Calculated properties

Calculations on AgCu2Sn (R3m) with PET-MAD-S 1.6 (machine-learned potential) (remark: without LO-TO splitting) yield a highest zone-center phonon of 179 cm⁻¹.

With PBE+U, we obtain for CdMnO7Ta2 (Ima2) a largest spin moment on one atom of 4.660 μB.